Ca<sub>2</sub>O<sub>8</sub>SnTi<sub>2</sub> (C2/m), uniaxial [001] strain of -1.5% by DFT-LDA (remark: doubtful) => hole mass (harmonic mean over directions) 2.839 m_e
AsCeSb (P4/nmm) by GGA-PBEsol => volume 24.5 Å³ per atom